LC-ωPBE-D3(BJ)/SMD//B3LYP-D4 gives Ga–As bond cleavage in Ga(OH)$_2$(H$_2$O)-AsH$_2$ (a cluster model of GaAs) by HF in aqueous solution (4 further explicit waters, etchant at 1 mol/L, a path on which the metal first binds the new group) (remark: this method missed its lab check; the metal has fewer neighbors than in many solids, so may react far more easily than its film; the metal may hold too few waters; ωB97M-V's barriers on metals are below measured ones) a Gibbs free energy of activation ΔG‡ at 25 °C for the greatest climb from the reactants or any previously reached minimum of 64.1 kJ/mol and a log10 of the reaction rate per bond in 1/s from the Eyring equation at 25 °C with 1 M etchant of 1.6.
PBE0-D3(BJ)/SMD//B3LYP-D4 gives the aqueous cleavage of the Si-N bond of Si(OH)3-NH2 (a cluster model of silicon nitride) by HF2⁻ (6 further explicit waters, etchant at 1 mol/L, associative path) (remark: this method missed its lab check; ωB97M-V's Si-N barriers are far below those from measured etch rates) a Gibbs free energy of activation ΔG‡ at 25 °C for the greatest climb from the reactants or any previously reached minimum of 33.9 kJ/mol and a log10 of the reaction rate per bond in 1/s from the Eyring equation at 25 °C with 1 M etchant of 6.9.
DLPNO-CCSD(T)/CBS//B3LYP-D4 plus ωB97M-V/SMD solvation predicts that Si–N bond cleavage by aqueous OH⁻ in the silicon nitride cluster model SiF$_3$-NHSiH$_3$ (no further explicit waters, etchant at 1 mol/L, associative path) (remark: this method missed its lab check; with so few waters the barrier may be far off; ωB97M-V's Si-N barriers are far below those from measured etch rates) has a Gibbs free energy of activation ΔG‡ at 25 °C for the greatest climb from the reactants or any previously reached minimum of 119.2 kJ/mol and a log10 of the reaction rate per bond in 1/s from the Eyring equation at 25 °C with 1 M etchant of -8.1.
ωB97M-V/SMD//B3LYP-D4 predicts that the aqueous cleavage of the Ge-O bond of Ge(GeH3)(OH)2-OGeH3 (a cluster model of germanium's native oxide) by HF with H3O⁺ (3 further explicit waters, etchant at 1 mol/L, its parts already together, an alternative to the lowest path found, associative path) (remark: this method missed its lab check) has a Gibbs free energy of activation ΔG‡ at 25 °C for the greatest climb from the reactants or any previously reached minimum of 23.5 kJ/mol.
ωB97M-V/C-PCM//B3LYP-D4 gives acid hydrolysis of the In–P bond in the InP cluster model In(OH)$_2$(H$_2$O)-PH$_2$ by aqueous H$_3$O⁺ (2 further explicit waters, etchant at 1 mol/L, hydrolysis) (remark: this method missed its lab check; the metal has fewer neighbors than in many solids, so may react far more easily than its film; the metal may hold too few waters; ωB97M-V's barriers on metals are below measured ones) a Gibbs free energy of activation ΔG‡ at 25 °C for the greatest climb from the reactants or any previously reached minimum of 96.8 kJ/mol and a log10 of the reaction rate per bond in 1/s from the Eyring equation at 25 °C with 1 M etchant of -4.2.
ωB97M-V/C-PCM//B3LYP-D4 gives the aqueous cleavage of the Si-Ge bond of SiF3-Ge(SiH3)3 (a cluster model of SiGe) by F⁻ (3 further explicit waters, etchant at 1 mol/L, an alternative to the lowest path found, associative path) (remark: this method missed its lab check; rough, as a constrained structure stands in for a saddle; ωB97M-V's barriers for Ge and SiGe are far above those from measured etch rates) a Gibbs free energy of activation ΔG‡ at 25 °C for the greatest climb from the reactants or any previously reached minimum of 36.2 kJ/mol.
PBE0-D3(BJ)/SMD//B3LYP-D4 gives the aqueous cleavage of the Sn-O bond of Sn(OH)3-OSn(OH)3 (a cluster model of SnO2) by H3PO4 (3 further explicit waters, etchant at 1 mol/L, a path on which the metal first binds the new group) (remark: this method missed its lab check; the metal has fewer neighbors than in many solids, so may react far more easily than its film; the metal may hold too few waters; ωB97M-V's barriers on metals are below measured ones; forms with a further bridge, which can be much lower, were left out) a Gibbs free energy of activation ΔG‡ at 25 °C for the greatest climb from the reactants or any previously reached minimum of 41.3 kJ/mol and a log10 of the reaction rate per bond in 1/s from the Eyring equation at 25 °C with 1 M etchant of 5.6.
r2SCAN-D4/SMD//B3LYP-D4 predicts that the aqueous cleavage of the In-O bond of In(OH)2(H2O)-OSn(OH)3 (a cluster model of an oxide of In, Ga, Zn or Sn, such as IGZO or ITO) by H2O2 (keeping its O-O bond) (3 further explicit waters, etchant at 1 mol/L, an alternative to the lowest path found, a path on which the metal first binds the new group) (remark: this method missed its lab check; the metal has fewer neighbors than in many solids, so may react far more easily than its film; the metal may hold too few waters; ωB97M-V's barriers on metals are below measured ones; forms with a further bridge, which can be much lower, were left out) has a Gibbs free energy of activation ΔG‡ at 25 °C for the greatest climb from the reactants or any previously reached minimum of 53.9 kJ/mol.
LC-ωPBE-D3(BJ)/SMD//B3LYP-D4 gives the aqueous cleavage of the Si-O bond of SiF3-OSi(OH)3 (a cluster model of SiO2) by H3PO4 (no further explicit waters, etchant at 1 mol/L, associative path) (remark: this method missed its lab check) a Gibbs free energy of activation ΔG‡ at 25 °C for the greatest climb from the reactants or any previously reached minimum of 57.4 kJ/mol and a log10 of the reaction rate per bond in 1/s from the Eyring equation at 25 °C with 1 M etchant of 2.7.
LC-ωPBE-D3(BJ)/SMD//B3LYP-D4 gives the aqueous oxidation of the Si-H bond of SiH-H on an edge of a ten-atom cage cut from silicon and capped with H, as on a (100) face (a cluster model of silicon) by peracetic acid with HF (3 further explicit waters, etchant at 1 mol/L, its parts already together, one-step oxidation) (remark: this method missed its lab check) a Gibbs free energy of activation ΔG‡ at 25 °C for the greatest climb from the reactants or any previously reached minimum of 150.2 kJ/mol and a log10 of the reaction rate per bond in 1/s from the Eyring equation at 25 °C with the preassociated etchant complex at 1 M of -13.5.
PBE0-D3(BJ)/SMD//B3LYP-D4 predicts that Hf–N bond scission by HF(aq) in the HfF$_3$-NH$_2$ cluster model of an oxidized Hf nitride surface (3 further explicit waters, etchant at 1 mol/L, a path on which the metal first binds the new group) (remark: this method missed its lab check; the metal has fewer neighbors than in many solids, so may react far more easily than its film; the metal may hold too few waters; ωB97M-V's barriers on metals are below measured ones) has a Gibbs free energy of activation ΔG‡ at 25 °C for the greatest climb from the reactants or any previously reached minimum of 52.6 kJ/mol and a log10 of the reaction rate per bond in 1/s from the Eyring equation at 25 °C with 1 M etchant of 3.6.
r2SCAN-D4/SMD//B3LYP-D4 gives the aqueous oxidation of the Si-Si bond of SiH-Si at a corner of a ten-atom cage cut from silicon and capped with H, as on a (111) face (a cluster model of silicon) by H2O2 with F⁻ (3 further explicit waters, etchant at 1 mol/L, its parts already together, multistep oxidation) (remark: this method missed its lab check) a Gibbs free energy of activation ΔG‡ at 25 °C for the greatest climb from the reactants or any previously reached minimum of 73.1 kJ/mol and a log10 of the reaction rate per bond in 1/s from the Eyring equation at 25 °C with the preassociated etchant complex at 1 M of 0.0.